Computed values

* Fe5Ga (C2/m): GGA-PBEsol compression modulus 194 GPa
* ZrS3 (P2_1/m), 2D sheet, layer count 2: rVV10 E_vac − E_CBM 4.97 eV
* Ca2AuBi (Fm-3m), (110) slab, slab thickness = 10.6 Å: HSE theoretical minimum direct energy gap 0.536 eV
* Y3ZnGa2 (P4/mmm), (110) slab, slab thickness = 9.9 Å: HSE theoretical band gap 0.00 eV
* Ba4SnTe3S12 (Pm): HSEsol (remark: doubtful: the result may have an error that comes from the set-up or the analysis) median optical transition energy 4.525 eV
* Sn3Pt2S10 (P-3m1), neutral native Sn interstitial, pure-element reservoirs, 45-atom supercell: PET-OMat-S+D3(BJ) (machine-learned potential) (remark: doubtful: the cells may differ in a second way, such as a distortion that only some of them made, so their differences needn't come from the stated change) E_f 0.64 eV
* W2B (I4/mcm), W-site Y, on 1 of 16 sublattice sites: M11-L density of states within about 0.4 eV of the Fermi energy 0.425 states/eV per atom
* TaMoN2 (P-6m2): PET-OMAD-S (machine-learned potential) lowest ω_opt(Γ) (< 0 if imaginary) 105.5 cm-1